Calculated properties

| Crystal | Case | Theory | Remark | Result |
|---|---|---|---|---|
| Al-terminated RuAl(100) with one Al atom in the surface plane replaced by Ru | - | r²SCAN+rVV10 on rescaled rev-vdW-DF2 geometries | the same calculation in rev-vdW-DF2 missed its lab check on pure metals; magnetic, but relaxed without spin | E$_f$(Ru_Al) with respect to solid Ru and Al 3.09 eV |
| Sc in place of one Mo atom in the top plane of the Mo(110) surface | - | RPBE on rescaled rev-vdW-DF2 geometries | the same calculation in rev-vdW-DF2 missed its lab check on pure metals | E$_f$(Sc_Mo) with respect to solid Sc and Mo -1.02 eV; ΔE$_{seg}$ (this site minus the equivalent site at 4.4 Å depth) -0.93 eV |
| substitutional niobium on an tantalum site in a-Ta$_{36}$Si$_{14}$N$_{50}$ | mean value over the sites sampled | RPBE on r²SCAN geometries | not checked against measurements; a learned potential made the glass; only 1 site gave a value | substitution energy with bulk Nb and bulk Ta as reference states 0.01 eV |
| molybdenum incorporated substitutionally at one lattice site 4.0 Å into ferromagnetic cobalt from its (0001) surface | - | r²SCAN+rVV10 on rescaled rev-vdW-DF2 geometries | the same calculation in rev-vdW-DF2 missed its lab check on pure metals | E$_f$(Mo_Co) vs. solid Mo and FM bulk Co 1.22 eV |
| Rh(111) with one top-layer Rh atom replaced by O | oxygen relaxes away from the ideal site | RPBE on rescaled rev-vdW-DF2 geometries | the same calculation in rev-vdW-DF2 missed its lab check on pure metals | substitutional formation energy E$_f$ (μ_O from gaseous H$_2$O minus H$_2$, μ_Rh from bulk solid Rh) 1.83 eV; ΔE$_{seg}$ (this site minus the equivalent site at 4.3 Å depth) -2.10 eV |
| substitutional molybdenum on an niobium site in a-NbN | mean value over the sites sampled | DFT-r2SCAN | not checked against measurements; a learned potential made the glass | substitution energy with bulk Mo and bulk Nb as reference states 1.36 eV |
| Si-terminated Mo$_3$Si(110) with one Si atom in the surface plane replaced by Ag | - | rev-vdW-DF2 | this method missed its lab check on pure metals | E$_f$(Ag_Si) with respect to solid Ag and Si 1.74 eV; ΔE$_{seg}$ (this site minus the equivalent site at 3.2 Å depth) -0.73 eV |
| Ge in place of one Si atom 4.5 Å below the Si-terminated hexagonal MoSi2(10-11) surface | - | BEEF-vdW on rescaled rev-vdW-DF2 geometries | the same calculation in rev-vdW-DF2 missed its lab check on pure metals | E$_f$(Ge_Si) with respect to solid Ge and Si 0.75 eV |
| Cl in place of one N atom 2.1 Å below the TiN(100) surface | - | RPBE on rescaled rev-vdW-DF2 geometries | the same calculation in rev-vdW-DF2 missed its lab check on pure metals | substitution energy (Cl taken from gaseous HCl minus ½ H2, N returned to gaseous NH3 minus 3/2 H2) 5.02 eV; ΔE$_{seg}$ (this site minus the equivalent site at 4.3 Å depth) 0.61 eV |
| single Si-for-Ni substitution 1.7 Å deep in the Ni/Si-terminated NiSi(111) slab | b < a < c setting | r²SCAN+rVV10 on rescaled rev-vdW-DF2 geometries | the same calculation in rev-vdW-DF2 missed its lab check on pure metals; metastable, as the impurity lies lower away from the site | E$_f$(Si_Ni) vs. solid Si and FM bulk Ni 2.08 eV; ΔE$_{seg}$ (this site minus the equivalent site at 4.0 Å depth) -0.44 eV |
| boron replacing one tantalum atom 0.6 Å below the nitrogen-terminated (10-11) face of ε-phase TaN | boron relaxes away from the ideal site | r²SCAN+rVV10 on rescaled rev-vdW-DF2 geometries | the same calculation in rev-vdW-DF2 missed its lab check on pure metals | energy change on replacing one tantalum atom with boron drawn from gaseous BH$_3$ less 3/2 H$_2$, the removed atom going to solid tantalum 0.71 eV; ΔE$_{seg}$ (this site minus the equivalent site at 3.7 Å depth) -3.11 eV |
| Hf_Al defect 4.1 Å beneath the Al/Co-terminated (110) surface of CoAl | - | rev-vdW-DF2 | this method missed its lab check on pure metals | E$_f$(Hf_Al) with respect to solid Hf and Al 0.51 eV |
| Ti(0001) with one top-layer Ti atom replaced by As | - | BEEF-vdW on rescaled rev-vdW-DF2 geometries | the same calculation in rev-vdW-DF2 missed its lab check on pure metals; magnetic, but relaxed without spin | energy change on replacing one titanium atom with arsenic drawn from gaseous AsH$_3$ less 3/2 H$_2$, the removed atom going to solid titanium -3.51 eV; ΔE$_{seg}$ (this site minus the equivalent site at 4.5 Å depth) -1.13 eV |
| Mo in place of one Si atom 4.6 Å below the Si-terminated NiSi2(111) surface | Mo relaxes off the site | r²SCAN+rVV10 on rescaled rev-vdW-DF2 geometries | the same calculation in rev-vdW-DF2 missed its lab check on pure metals | E$_f$(Mo_Si) with respect to solid Mo and Si 1.10 eV |
| Sn substituting for one Rh atom at a depth of 0.2 Å in Al/Rh-terminated RhAl(110) | tin relaxes away from the ideal site | r²SCAN+rVV10 on rescaled rev-vdW-DF2 geometries | the same calculation in rev-vdW-DF2 missed its lab check on pure metals | E$_{sub}$ (Sn replacing Rh, solid α-Sn and solid Rh references) 1.29 eV; ΔE$_{seg}$ (this site minus the equivalent site at 4.3 Å depth) -3.45 eV |
| substitutional As at the Ta site 4.2 Å below the Si-terminated TaSi$_2$(10-12) surface | - | BEEF-vdW on rescaled rev-vdW-DF2 geometries | the same calculation in rev-vdW-DF2 missed its lab check on pure metals; metastable, as a structure with a displaced host atom lies lower | energy change on replacing one tantalum atom with arsenic drawn from gaseous AsH$_3$ less 3/2 H$_2$, the removed atom going to solid tantalum 3.71 eV |
| substitutional F at the Ir site 3.5 Å below the Si-terminated IrSi(011) surface | F relaxes to an off-site position, axes chosen so that b < a < c | rev-vdW-DF2 | this method missed its lab check on pure metals | substitution energy ΔE$_{sub}$ (F source: HF gas minus 0.5 H$_2$, Ir sink: solid Ir) 2.31 eV |
| substitutional Pt at the Ni site 4.3 Å below the Al-terminated NiAl(100) surface | - | rev-vdW-DF2 | this method missed its lab check on pure metals; the clean slab may be magnetic | E$_f$(Pt_Ni) vs. solid Pt and FM bulk Ni -0.50 eV |
| Ti-doped Ru(0001) (one substitutional dopant, site 4.2 Å below the surface) | - | RPBE on rescaled rev-vdW-DF2 geometries | the same calculation in rev-vdW-DF2 missed its lab check on pure metals | E$_f$(Ti_Ru) with respect to solid Ti and Ru -0.92 eV |
| Cu in place of one Si atom 3.1 Å below the Si-terminated PtSi(011) surface | axes b < a < c | rev-vdW-DF2 | this method missed its lab check on pure metals | E$_f$(Cu_Si) with respect to solid Cu and Si 0.72 eV; ΔE$_{seg}$ (this site minus the equivalent site at 5.1 Å depth) 0.17 eV |
| Zn in place of one Ta atom 4.6 Å below the Ta(110) surface | - | BEEF-vdW on rescaled rev-vdW-DF2 geometries | the same calculation in rev-vdW-DF2 missed its lab check on pure metals | E$_f$(Zn_Ta) with respect to solid Zn and Ta 0.45 eV |
| Hf in place of one Si atom in the top plane of the Si-terminated MnP-type RhSi(011) surface | b < a < c setting | r²SCAN+rVV10 on rescaled rev-vdW-DF2 geometries | the same calculation in rev-vdW-DF2 missed its lab check on pure metals | E$_f$(Hf_Si) with respect to solid Hf and Si 0.43 eV |
| Sc-terminated ScSi(010) with one Sc atom in the surface plane replaced by C | axes c < a < b, C relaxes off the site | rev-vdW-DF2 | this method missed its lab check on pure metals | formation energy of substitutional C at the Sc site with respect to CH$_4$(g) − 2 H$_2$(g) and Sc(s) 4.54 eV |
| H substituting for one Si atom at a depth of 3.0 Å in Co/Si-terminated CoSi(100) | H sits at the side of the vacancy, whose formation is included | RPBE on rescaled rev-vdW-DF2 geometries | the same calculation in rev-vdW-DF2 missed its lab check on pure metals; the clean slab may be magnetic | substitution energy (H taken from gaseous ½ H2, Si returned to solid Si) 2.10 eV |
| Nb(110) with one top-layer Nb atom replaced by Hf | - | r²SCAN+rVV10 on rescaled rev-vdW-DF2 geometries | the same calculation in rev-vdW-DF2 missed its lab check on pure metals | E$_f$(Hf_Nb) with respect to solid Hf and Nb -0.13 eV; ΔE$_{seg}$ (this site minus the equivalent site at 4.6 Å depth) -0.38 eV |
| Ta-doped Cu(110) (one substitutional dopant, site 3.7 Å below the surface) | - | rev-vdW-DF2 | this method missed its lab check on pure metals | E$_f$(Ta_Cu) with respect to solid Ta and Cu 1.19 eV |
| substitutional Mo at the Nb site 4.1 Å below the Si-terminated NbSi$_2$(10-12) surface | - | r²SCAN+rVV10 on rescaled rev-vdW-DF2 geometries | the same calculation in rev-vdW-DF2 missed its lab check on pure metals | E$_f$(Mo_Nb) with respect to solid Mo and Nb 0.37 eV |
| B in place of one Ti atom 2.8 Å below the Si/Ti-terminated C54-TiSi2(131) surface | axes a < b < c, B relaxes off the site | BEEF-vdW on rescaled rev-vdW-DF2 geometries | the same calculation in rev-vdW-DF2 missed its lab check on pure metals; a host atom moved far off its site; metastable, as the impurity lies lower away from the site | energy change on replacing one titanium atom with boron drawn from gaseous BH$_3$ less 3/2 H$_2$, the removed atom going to solid titanium 3.19 eV |
| V-for-W substitution in amorphous W$_2$N | mean value over the sites sampled | DFT-r2SCAN | not checked against measurements; a learned potential made the glass | substitution energy with bulk V and bulk W as reference states -0.68 eV |
| one Br-for-Si substitution 0.5 Å deep in tetragonal WSi$_2$(112) with Si termination | bromine relaxes away from the ideal site | BEEF-vdW on rescaled rev-vdW-DF2 geometries | the same calculation in rev-vdW-DF2 missed its lab check on pure metals | substitution energy ΔE$_{sub}$ (Br source: HBr gas minus 0.5 H$_2$, Si sink: solid Si) -0.44 eV; ΔE$_{seg}$ (this site minus the equivalent site at 4.4 Å depth) -4.85 eV |
| substitutional rhodium on an tantalum site in a-TaC | mean value over the sites sampled | DFT-r2SCAN | not checked against measurements; a learned potential made the glass | substitution energy with bulk Rh and bulk Ta as reference states 1.59 eV |
| substitutional Ru at the Al site 5.5 Å below the Al-terminated γ-TiAl(110) surface | (hkl) based on the 4-atom cell | BEEF-vdW on rescaled rev-vdW-DF2 geometries | the same calculation in rev-vdW-DF2 missed its lab check on pure metals | E$_f$(Ru_Al) with respect to solid Ru and Al -0.18 eV |